DFT results

[r2SCAN+rVV10] hexagonal Hf(0001)/orthorhombic Pd3S(001): work of separation (WoS) = 4.26 J m-2, shortest nearest-neighbour distance across the interface = 2.49 Å, junction contact potential = -0.312 eV
[r2SCAN+rVV10] hexagonal BN(0001)/tetragonal HgCdTe2(001) [zincblende (100)]: work of separation (WoS) = 0.274 J m-2, shortest nearest-neighbour distance across the interface = 3.48 Å, interface dipole = -0.252 eV
[r2SCAN+rVV10] cubic LiBr(100)/tetragonal Si3Ge(110) [diamond structure (100)]: work of separation (WoS) = 0.389 J m-2, shortest nearest-neighbour distance across the interface = 2.84 Å, interface dipole = -0.00387 eV
[r2SCAN+rVV10] cubic HoRh(100)/cubic CaO(100) (remark: this method failed a lab check: work of separation): work of separation (WoS) = 2.28 J m-2
[r2SCAN+rVV10] cubic CaO(100)/trigonal La2O3(0001), coincidence cell 2: work of separation (WoS) = 0.966 J m-2, shortest nearest-neighbour distance across the interface = 2.33 Å, interface dipole = -0.777 eV
[r2SCAN+rVV10] Fm-3m KBr(100) on Pnnm FeSe2(010), fit 2: work of separation (WoS) = 0.330 J m-2, shortest nearest-neighbour distance across the interface = 3.11 Å, interface dipole = -1.29 eV
[r2SCAN+rVV10] Fm-3m NaBr(100) on I-42d CdSnAs2(100): work of separation (WoS) = 0.200 J m-2, shortest nearest-neighbour distance across the interface = 2.90 Å, interface dipole = -0.128 eV
[r2SCAN+rVV10] cubic Mo(110)/cubic Ta(110): work of separation (WoS) = 5.51 J m-2, shortest nearest-neighbour distance across the interface = 2.56 Å, junction contact potential = -0.201 eV
[r2SCAN+rVV10] cubic CaSe(100)/cubic SrS(100): work of separation (WoS) = 1.13 J m-2, shortest nearest-neighbour distance across the interface = 2.91 Å, interface dipole = 0.771 eV
[r2SCAN+rVV10] Fm-3m Al(100) on Pnma Ir2Si(001): work of separation (WoS) = 3.94 J m-2, shortest nearest-neighbour distance across the interface = 2.39 Å, junction contact potential = -0.848 eV
[r2SCAN+rVV10] orthorhombic MoO3(100)/TiO2(112) (I41/amd): work of separation (WoS) = 0.523 J m-2, shortest nearest-neighbour distance across the interface = 2.35 Å, interface dipole = -1.07 eV
[r2SCAN+rVV10] tetragonal CuGaS2(110)/cubic Si(110): work of separation (WoS) = 2.15 J m-2, shortest nearest-neighbour distance across the interface = 2.23 Å, interface dipole = -0.189 eV